formula; space group; system; functional; remark; result
Si vacancy with added 4 H near the interface of HfO2 on Si(001); -; 3.1 Å into the Si from interface 1, the upper (001) face of Si against HfO2; hybrid DFT (HSE06); "one site in one model; includes a wider rearrangement of the stack; its rebonding leaves an atom further out short of a bond; not checked against measurements"; ΔE_pass (molecular H2 reference, E_F at Si midgap, negative if exothermic) -2.09 eV
amorphous In-Ga-Zn oxide (In:Ga:Zn = 3:2:1); -; "O atom (bonded to 3 In and 1 Ga; 3.01 Å from the defect) at interstitial H (charge +1; as a hydroxyl; nearest metals In at 2.6 Å, In at 2.6 Å, Ga at 2.6 Å, Ga at 2.7 Å and In at 3.0 Å)"; DFT (r2SCAN); "such values missed their lab check; a learned potential made the glass"; "nuclear quadrupole coupling constant C_Q of ¹⁷O 3.14 MHz; quadrupolar asymmetry 0.41"
N2O* → NO* + N* on Ru(0001) precovered with 2.0 CH2CHCHCH2/nm²; -; 1.02 nm² cell; rev-vdW-DF2; this method missed its lab check on clean surfaces' barriers; "activation energy (E_a) relative to the adsorbed reactant state 0.12 eV; reverse activation energy relative to the separately adsorbed products 2.18 eV; energy of the activated complex relative to the reactant in the gas phase -1.35 eV"
hydroxylated monoclinic ZrO2(-111), with 4.5 bridging OH per nm²; -; "reaction O-Zr(NEt2)3* + H2O → O-Zr(NEt2)2(OH)* + HNEt2 (co-reactant's ligand exchange; following O-H* + Zr(NEt2)4 → O-Zr(NEt2)3* + HNEt2; the grafted Zr is bonded to two O of the surface), 1.33 nm² cell"; transition-state theory on RPBE//r2SCAN+rVV10; "r2SCAN+rVV10 missed its lab check on barriers; the barrier may be largely the molecule's release from another site"; "log10 of the reaction rate per free site (s⁻¹) from the gas phase at 1 Torr and 300 °C -3.1; log10 of the reaction rate per free site (s⁻¹) from the gas phase at 1 Torr and 400 °C -2.3; base-10 logarithm of the forward reaction rate constant (s⁻¹) from the adsorbed complex at 100 °C -0.6; base-10 logarithm of the forward reaction rate constant (s⁻¹) from the adsorbed complex at 200 °C 2.3; base-10 logarithm of the forward reaction rate constant (s⁻¹) from the adsorbed complex at 300 °C 4.1; base-10 logarithm of the forward reaction rate constant (s⁻¹) from the adsorbed complex at 400 °C 5.5"
C; No. 227; Os_C, charge +1, spin 1/2, about D2d symmetry, nucleus: Os with 12 C at 1.83 to 2.59 Å, part of the defect and with the most spin; r2SCAN on HSE06 geometries; "transition-metal guests' couplings missed their lab check; another electronic state than HSE06's; the orbital term is left out, and may be large; the isotropic part lacks core polarization; in a test radical the isotropic part was over 25% off the all-electron value"; axial part b of the ¹⁸⁹Os hyperfine interaction (A∥ = a_iso + 2b) -64.4 MHz
Rh interstitial in a-Ge2As3Se5; -; charge -1, Fermi level at mid-gap, mean over cells' lowest sites; DD-PBE0 on r2SCAN geometries; "not checked against measurements; a learned potential made the glass; the guest binds to a flaw of the glass in some cells; the glass settled further in some cells"; solution energy relative to an isolated Rh atom -5.27 eV
amorphous In-Ga-Zn oxide (In:Ga:Zn = 1:1:2); -; "Ga atom (bonded to 4 O; 3.13 Å from the defect) at an O vacancy (charge 0; the missing O was bonded to 1 In, 1 Ga and 2 Zn; nearest metals Ga at 1.6 Å, In at 1.6 Å, Zn at 2.7 Å, Zn at 2.9 Å and Ga at 3.1 Å)"; DFT (r2SCAN); "such values missed their lab check; a learned potential made the glass"; "nuclear quadrupole coupling constant C_Q of ⁷¹Ga 22.2 MHz; quadrupolar asymmetry 0.74"
AlN; -; Hf_Al–V_N complex, charge 0, spin 1, about Cs symmetry, nucleus: Al with 4 N at 1.89 to 1.93 Å, 4.82 Å from the atom with the most spin; PBEsol on HSE06 geometries; the isotropic part lacks core polarization; "isotropic ²⁷Al HFCC 6.26 MHz; ²⁷Al anisotropic hyperfine constant b (A∥ = a + 2b) 0.56 MHz"
Ge at the Σ3 (112)[1-10] symmetric tilt grain boundary of bcc W; -; one solute atom per 0.74 nm²; DFT (r2SCAN); this method missed its lab check; E_seg at the most favorable segregation site, relative to a substitutional site in bulk W (negative if bound) -0.51 eV
a-In–Ga–Zn–O with cation ratio In:Ga:Zn = 3:1:2; -; "O atom (bonded to 4 In; 2.94 Å from the defect) at an O vacancy (charge 0; the missing O was bonded to 3 In and 1 Ga; nearest metals In at 1.5 Å, Ga at 1.8 Å, In at 2.3 Å, In at 2.4 Å and Zn at 3.0 Å)"; HSE06 on r2SCAN geometries; "such values missed their lab check; a learned potential made the glass; it may ionize in a larger cell"; nuclear quadrupole coupling constant C_Q of ¹⁷O -2.50 MHz
a-In–Ga–Zn–O with cation ratio In:Ga:Zn = 5:1:6; -; "O atom (of a hydroxyl; neighbours In at 2.26 Å (which has 6 O), In at 2.37 Å (6 O), In at 2.39 Å (5 O); H at 0.973 Å; 0.97 Å from the defect) at interstitial H (charge -1; as a hydroxyl; nearest metals Zn at 2.6 Å, In at 2.7 Å, Ga at 2.8 Å, In at 2.9 Å and In at 2.9 Å)"; HSE06 on r2SCAN geometries; "such values missed their lab check; a learned potential made the glass; it may ionize in a larger cell; metals trap two of the electrons, and in HSE06 such forms are almost never as stable as charge +1"; "nuclear quadrupole coupling constant C_Q of ¹⁷O -5.56 MHz; quadrupolar asymmetry 0.42"
amorphous InZnO_x (In/Zn = 1/2); -; "O atom (bonded to 2 In and 2 Zn; 2.61 Å from the defect) at an O vacancy holding one H (charge -1; as H on metal; the missing O was bonded to 3 In and 1 Zn; nearest metals In at 2.2 Å, In at 2.2 Å, Zn at 2.3 Å, In at 2.3 Å and In at 3.1 Å)"; HSE06 on r2SCAN geometries; "such values missed their lab check; a learned potential made the glass; it may ionize in a larger cell; metals trap two of the electrons, and in HSE06 such forms are almost never as stable as charge +1"; nuclear quadrupole coupling constant C_Q of ¹⁷O 2.19 MHz
a-SiO2 with F at an areal density of 4.1 × 10¹⁴ cm⁻²; -; "etch step (*O)SiF3 + CH3F(g) → *OCH3 + SiF4(g) (CH3F breaking the last Si-O back bond; once the site has reacted with 2 HF), at the Si that starts bonded to F at 1.56, F at 1.57, F at 1.57 and O at 1.60 Å, whose 1.60 Å bond breaks, 1.45 nm² cell"; HSE06-D3(BJ)//r2SCAN+rVV10; "not checked against measurements; one patch of a glass that a learned potential made; one site of one small amorphous model; the surface is metastable, as it has a lower form"; "adsorption energy ΔE_ads of the unreacted species (more negative = more strongly bound) -0.34 eV; reaction energy from separated reactants to separated products -0.01 eV; energy of the adsorbed products relative to the separated reactants 0.00 eV; desorption energy of the gas-phase product -0.01 eV"
pristine Al(111); -; ordered monolayer of the carboxylic acid C19H38O2 (R-COOH → RCOO* + ½ H2, R = octadecyl), 4.15 molecules per nm², 2 per cell; rev-vdW-DF2; "this kind of calculation missed its lab check; such tilts were far too large"; average angle between the molecular tails and the surface normal 44 °
gas-phase reaction MoH2Cp2 + SiF(OH)(OSiH3)2 → MoH(OSiF(OSiH3)2)Cp2 + H2; -; "second reactant: a molecular model of a silanol beside a fluoride; surface modeled: silica"; transition-state theory with Eckart tunneling on PBE0-D3(BJ)//ωB97X-D3(BJ); not checked against measurements; "decadic logarithm of the reaction rate constant in cm³ per molecule per second at 100 °C in the high-pressure limit -37.1; decadic logarithm of the reaction rate constant in cm³ per molecule per second at 200 °C in the high-pressure limit -32.7; decadic logarithm of the reaction rate constant in cm³ per molecule per second at 300 °C in the high-pressure limit -29.8; decadic logarithm of the reaction rate constant in cm³ per molecule per second at 400 °C in the high-pressure limit -27.7"
an O vacancy with 2 N in place of 2 O beside it near the interface of amorphous HfO2 on amorphous SiO2; -; 0.3 Å into the amorphous HfO2 from interface 1; TASK; "one site in one model; involves a charge at which two N have bonded as N2 or its anion; the defect moves or rebonds away from this site; an unsure charge correction; the same calculation in HSE06 missed its lab check"; "(+6/+5) charge transition level above the a-HfO2 VBM 0.62 eV; (+5/+4) charge transition level above the a-HfO2 VBM 1.19 eV"
Mo2C; No. 60; vacancy-assisted bismuth migration, on Mo's site, paired with a vacancy of Mo, axes a < c < b; PBEsol on r2SCAN geometries; "not checked against measurements; activation energies built on it missed their lab check"; "migration energy along [001] 4.90 eV; upper bound on the barrier to 3D long-range migration, E_m 5.09 eV; energy of the highest solute–vacancy exchange transition state above the lowest-energy solute–vacancy pair 4.53 eV"
h-BN; No. 194; Be_B–Be_B complex, at the measured lattice, charge -1, spin 1/2, about C2 symmetry, nucleus: B with 3 N at 1.41 to 1.47 Å, 2.86 Å from the atom with the most spin, mean of 2 alike; hybrid DFT (HSE06); in a test radical the isotropic part was over 25% off the all-electron value; "principal ¹¹B hyperfine coupling constant of smallest magnitude -1.86 MHz; intermediate-magnitude principal value of A(¹¹B) -3.41 MHz; principal ¹¹B hyperfine coupling constant with the largest absolute value -3.71 MHz; core polarisation term of the ¹¹B isotropic HFCC -0.34 MHz"
V_O containing one H in amorphous In_3Sn_1Zn_2O_x; -; mean over sites; DFT (r2SCAN); "a learned potential made the glass; not checked against measurements; only 6 of 12 sites gave a value; in r2SCAN it would probably ionise first at some sites"; minimum single-hop migration barrier of H among metal sites, q = +1 1.27 eV
HF2⁻-induced Si–Si cleavage of Si(SiH3)F2-SiH3 in water (cluster model for Si); -; no further explicit waters, etchant at 1 mol/L, associative path; DLPNO-CCSD(T)/CBS//B3LYP-D4 plus ωB97M-V/SMD solvation; "this method missed its lab check; with so few waters the separated reactants lie too high, so the etchant seems too reactive"; "free energy of the pre-reaction complex with respect to the isolated reactants at 25 °C 24.0 kJ/mol; G(adduct intermediate) − G(separated reactants) at 25 °C -14.1 kJ/mol; G_TS2 − ΣG(isolated reactants) at 25 °C (cleavage of the Si–Si bond and transfer of H) 48.5 kJ/mol; free energy of the product complex with respect to the isolated reactants at 25 °C -159.5 kJ/mol"
HfCl4 + SiF4 → HfCl3F + SiClF3 (gas-phase ligand exchange); -; -; ωB97M-V//ωB97X-D3(BJ); "not checked against measurements; part of the path wasn't followed, so the barrier may be higher"; ΔH‡(298 K) from separated reactants on the singlet surface 60.4 kJ/mol
AlOs; No. 221; isolated [110] wire in vacuum, 0.8 nm in diameter,, 16 atoms per repeat, as Al8Os8, 300 K, current along the wire; PBEsol on rescaled r2SCAN geometries; "not checked against measurements; partly reconstructed from the ideal cut; functionals differ widely on its moments; its moments gain little, and may vanish with more k-points"; "Sharvin conductance at a Fermi-level offset of -0.2 eV 5.05 G₀; Sharvin conductance at a Fermi-level offset of -0.1 eV 5.16 G₀; Sharvin conductance at a Fermi-level offset of +0.1 eV 4.45 G₀; Sharvin conductance at a Fermi-level offset of +0.2 eV 3.57 G₀"
ferroelectric Ta2Bi2SrO9; -; Mn_Sr, with the pure elements as reservoirs; r2SCAN with HSE06 band edges; not checked against measurements; "formation energy with the Fermi level at midgap 4.07 eV; stable charge state q at midgap E_F 0.00 e"
bare Ti(0001); -; "surface Ti atom (bonded to H and 9 Ti, and to Si of the adsorbate; 0.1 Å above the adsorbate-free surface's top heavy atom) beside the adsorbed product of the step SiH4 → SiH3* + H*, coverage 0.84 per nm²"; r2SCAN+rVV10; the product may have lower forms; "r(Ti-H) 1.94 angstrom; min. Ti-Ti bond distance 2.81 angstrom; longest Ti–Ti bond length 2.99 angstrom; Ti(surface)-Si(adsorbate) bond distance 2.58 angstrom"